orthorhombic strontium zinc indium germanide (SrZnInGe<sub>2</sub>) (space group Imm2) / PBEsol (remark: without LO-TO splitting) / highest zone-center phonon 221 cm-1
rhombohedral Sr<sub>2</sub>AuO<sub>2</sub>Br (space group R-3m) / r2SCAN+D3(BJ) (remark: without LO-TO splitting) / highest zone-center phonon 600 cm-1
orthorhombic yttrium erbium carbide (YErC<sub>4</sub>) (space group Cmmm), in the unit cell of LaYC<sub>4</sub> / PET-OMat-S (machine-learned potential) (remark: without LO-TO splitting) / highest zone-center phonon 1582 cm-1
HfTaMo4 (space group Cmmm) / PBEsol (remark: without LO-TO splitting) / highest zone-center phonon 272 cm-1